First-principles data

## CsMgSiTe3 (P-31m)
r2SCAN+rVV10 results
bulk modulus K: 28 GPa

## Ag6BiO8(CO3) (Cc)
DFT-r2SCAN results
bulk modulus K: 122 GPa